Calculated properties

Within optB88-vdW, Na2ZnSnSSe3 (Cm) is found to have a calculated bandgap of 0.33 eV. The (010) surface of LuYO4 (Cm) (7.3 Å film) was studied in r²SCAN, where its CBM depth below vacuum equals 1.25 eV. Within PBEsol, a film, in (100) orientation, of intermetallic Fe4Ni5 (approximately 11 Å thick, {110} in cubic notation, with ruthenium replacing the outermost iron) is found to have a WF of 4.66 eV. intermetallic MoCoRhCu (I-4m2) was studied in r2SCAN-L, where its calculated bandgap equals 0.00 eV.